Simulation summary

monoclinic Nd₃Pd₅Sn₅ [C2/m] by r²SCAN -> shear modulus 36 GPa, Young's modulus 96 GPa
monoclinic Er₄OsBr₄ [C2/c] by r²SCAN (remark: 4f moments left out) -> net moment 0.00 μB/atom
tetragonal Ag₂InBSe₄ [I4̄] by the study of doping limits (r²SCAN, against HSE06's band edges) -> n-type doping limit below the conduction-band bottom 0.697 eV
tetragonal Be₇TlSn₈As₁₆ [I4̄] by r²SCAN -> energy of formation -0.19 eV/atom